Simulation summary

Task: estimate the optB88-vdW//r²SCAN+rVV10 result for the reaction [C2H4S2]H* + HfCl4 → [C2H4S2]HfCl3* + HCl at a full inhibitor layer of 1,2-ethanedithiol (bound by ethanedithiol → C2H5S2* + ½ H2; 6.1 per nm²) on clean Cu(111) surface (in-plane cell area 1.48 nm²) (remark: not checked against measurements; an unconfirmed saddle).
Answer: saddle-point energy relative to the isolated reactants 0.05 eV and surface reaction barrier starting from the adsorbed state 0.87 eV

Q: What does HSE06-D3(BJ)//r²SCAN+rVV10 give for the reaction Mo(PhEt)2 → Mo(PhEt)* + PhEt (Mo(PhEt)2 = bis(ethylbenzene)molybdenum) on bare amorphous HfO2 (1.19 nm² cell) (remark: r2SCAN+rVV10 missed its lab check on barriers; a higher saddle may lie on the way; a lower path may exist; an unconfirmed saddle; one patch of a glass that a learned potential made)?
A: The saddle-point energy relative to the isolated reactants is 0.07 eV.

Q: What does r²SCAN+rVV10 give for the reaction WOCl4 → WOCl3* + Cl* at a full inhibitor layer of aniline (bound by aniline → C6H6N* + ½ H2; 2.7 per nm²) on bare W(110) (1.48 nm² cell) (remark: not checked against measurements; from a constrained structure, not a true saddle)?
A: The saddle-point energy relative to the isolated reactants is -1.59 eV.